First-principles data

| formula | symmetry | system | method | remark | isotropic ²⁹Si hyperfine coupling a [MHz] | axial ²⁹Si hyperfine coupling b (A∥ = a + 2b) [MHz] |
|---|---|---|---|---|---|---|
| diamond cubic Si | Fd-3m | Zn on Si's site, charge -1, spin 1/2, about Cs symmetry, nucleus: Si with 4 Si at 2.35 to 2.36 Å, 5.98 Å from the atom with the most spin | PBEsol on HSE06 geometries | the isotropic part lacks core polarization | -7.34 | -3.24 |